compound, symmetry, theory, remark, highest optical phonon frequency at Γ [cm^-1]
monoclinic Rb2MgZn2Se4, "C2/m, monoclinic", DFT-PBEsol, without LO-TO splitting, 272
hexagonal LaAuAs, "P6_3/mmc, hexagonal", SevenNet-l3i5 (machine-learned potential), doubtful: it relaxed to a cell whose proportions differ from the given one's by over 8%; without LO-TO splitting, 139
rhombohedral KInSbH, "R3m, rhombohedral", DFT-PBEsol, without LO-TO splitting, 1382
monoclinic InGa2Al3P6, "C2, monoclinic", PET-OMAD-S (machine-learned potential), without LO-TO splitting, 429